First-principles data

Si$_{2}$GeO$_{6}$ (C222, #21) by DFT-PBE (remark: doubtful: it includes the strain energy of another functional's geometry) -> enthalpy of mixing ΔH$_{mix}$ from the P6222 end members SiO$_{2}$ and GeO$_{2}$ 6.697 meV atom⁻¹